DFT results

| Formula | Space group | System | Functional | Remark | me* [m0] | expt. |
|---|---|---|---|---|---|---|
| Bi3AlO6 | #146 | - | PBE | - | 1.31 | - |
| 3C-silicon carbide | - | +0.75% uniaxial strain along [110] | PBEsol | doubtful: the result may have an error that comes from the set-up or the analysis | 0.29 | unstrained SiC (zincblende, F-43m): electron mass 0.31 m_e |
| ordered GeS0.25Se0.5Te0.25 | #6 | -3% uniaxial strain along [010] | rev-vdW-DF2 | doubtful | 0.43 | - |
| ordered Ga1.5Al0.5BN3 | #187 | - | LDA | - | 0.82 | - |